LaNi2TaO6 in R3 was studied in r2SCAN meta-GGA (remark: doubtful), where its hole effective mass (harmonic mean over directions) equals 3.487 m₀. InGaAlSb₃ in P1, no. 1 (P1 ordered phase) was studied in HSE06 hybrid DFT (remark: doubtful: the cells may differ in a second way, such as a distortion that only some of them made, so their differences needn't come from the stated change), where its electronic density of states near the Fermi level (within about 0.4 eV) equals 0.344 states/eV per atom.